1. CaRu2O6 in P-31m, at 300 K: r²SCAN force from third-order IFCs as % of that from second-order IFCs at classical thermal displacements 16, % of heat-carrying phonon scattering from 4ph processes 5, wave-like tunneling share of κ$_L$ in percent 3
2. Ba2U2O7 in Imma, at 300 K: r2SCAN+U force from third-order IFCs as % of that from second-order IFCs at classical thermal displacements 15, % of heat-carrying phonon scattering from 4ph processes 20, wave-like tunneling share of κ$_L$ in percent 31